ZrO2 with the monoclinic P21/c structure, N incorporated on 3.12% of anion sites, O-site vacancies (1.56%) providing charge compensation, clamped to the polar phase's (001) plane at 0% biaxial strain, in its own lowest orientation, Zr32O61N2 cell / DFT (PBEsol) (remark: not checked against measurements) / minimum pseudocubic lattice parameter: 5.054 Å / intermediate pseudocubic lattice parameter: 5.252 Å / longest pseudocubic axis: 5.302 Å
tetragonal (P42/nmc) HfO2 co-doped with La on 3.12% and Sc on 3.12% of the cation sites, with compensating vacancies on 1.56% of the O sites, stress-free, one quasi-random Hf30LaScO63 cell / r2SCAN+rVV10 (remark: not checked against measurements; the tetragonal cell is distorted, and is tetragonal only on average) / minimum pseudocubic lattice parameter: 5.081 Å / intermediate pseudocubic lattice parameter: 5.084 Å / longest pseudocubic axis: 5.157 Å
tetragonal (P42/nmc) HfO2 with Ni on 9.38% of the cation sites and compensating vacancies on 4.69% of the O sites, stress-free, one quasi-random Hf29Ni3O61 cell / HSE06 hybrid DFT (remark: not checked against measurements; the tetragonal cell is distorted, and is tetragonal only on average) / minimum pseudocubic lattice parameter: 5.074 Å / intermediate pseudocubic lattice parameter: 5.076 Å / longest pseudocubic axis: 5.084 Å
monoclinic (P21/c) HfO2 with V on 12.5% of the cation sites and compensating vacancies on 3.12% of the cation sites, stress-free, one quasi-random Hf27V4O64 cell / r2SCAN meta-GGA (remark: not checked against measurements) / minimum pseudocubic lattice parameter: 5.078 Å / intermediate pseudocubic lattice parameter: 5.119 Å / longest pseudocubic axis: 5.334 Å
monoclinic (P21/c) ZrO2 with Y on 6.25% of the cation sites and compensating vacancies on 1.56% of the O sites, clamped to the polar phase's (111) plane at +3% biaxial strain, in its own lowest orientation, one quasi-random Zr30Y2O63 cell / r2SCAN meta-GGA (remark: not checked against measurements) / minimum pseudocubic lattice parameter: 5.043 Å / intermediate pseudocubic lattice parameter: 5.204 Å / longest pseudocubic axis: 5.375 Å
Ni-doped antipolar orthorhombic Pbca HfO2 with 3.12% Ni on the cation sites and 1.56% charge-compensating O vacancies on the O sites, stress-free, one quasi-random Hf31NiO63 cell / r2SCAN+rVV10 (remark: not checked against measurements) / minimum pseudocubic lattice parameter: 4.986 Å / intermediate pseudocubic lattice parameter: 5.058 Å / longest pseudocubic axis: 5.214 Å
P21/c HfO2 with 12.5% Si on the cation sublattice in a layered arrangement that sequentially fills neighboring cation planes normal to the polar-phase a axis, stress-free, Hf28Si4O64 cell / DFT-LDA (remark: not checked against measurements) / minimum pseudocubic lattice parameter: 5.029 Å / intermediate pseudocubic lattice parameter: 5.058 Å / longest pseudocubic axis: 5.226 Å
Ca-doped monoclinic HfO2 (P21/c) with Ca on 3.12% of cation sites and charge-compensating vacancies on 1.56% of O sites, clamped to the polar phase's (111) plane at +3% biaxial strain, in its own lowest orientation, one quasi-random Hf31CaO63 cell / DFT (PBEsol) (remark: not checked against measurements) / minimum pseudocubic lattice parameter: 4.963 Å / intermediate pseudocubic lattice parameter: 5.134 Å / longest pseudocubic axis: 5.327 Å
antipolar Pbca Hf0.5Zr0.5O2 with a cation-site Al fraction of 6.25% and O-site vacancy fractions of 1.56% compensating plus 1.56% uncompensated, stress-free, one quasi-random Hf15Zr15Al2O62 cell / r2SCAN meta-GGA (remark: not checked against measurements) / minimum pseudocubic lattice parameter: 5.010 Å / intermediate pseudocubic lattice parameter: 5.063 Å / longest pseudocubic axis: 5.217 Å
Mg-doped polar orthorhombic ZrO2 (Pca2₁) with Mg on 3.12% of cation sites and charge-compensating vacancies on 1.56% of O sites, clamped to the polar phase's (001) plane at +2% biaxial strain, in its own lowest orientation, one quasi-random Zr31MgO63 cell / DFT (PBEsol) (remark: not checked against measurements) / minimum pseudocubic lattice parameter: 4.990 Å / intermediate pseudocubic lattice parameter: 5.150 Å / longest pseudocubic axis: 5.353 Å
P42/nmc tetragonal ZrO2, Gd on 6.25% of cation sites, compensating O vacancies on 1.56% of O sites, clamped to the polar phase's (001) plane at 0% biaxial strain, in its own lowest orientation, one quasi-random Zr30Gd2O63 cell / DFT-LDA (remark: not checked against measurements) / minimum pseudocubic lattice parameter: 5.040 Å / intermediate pseudocubic lattice parameter: 5.043 Å / longest pseudocubic axis: 5.216 Å
sub-stoichiometric tetragonal Hf0.5Zr0.5O2 (P42/nmc) with 1.56% uncompensated vacancies on O sites, clamped to the polar phase's (001) plane at -2% biaxial strain, in its own lowest orientation, one quasi-random Hf16Zr16O63 cell / DFT (PBEsol) (remark: not checked against measurements) / minimum pseudocubic lattice parameter: 4.934 Å / intermediate pseudocubic lattice parameter: 5.136 Å / longest pseudocubic axis: 5.185 Å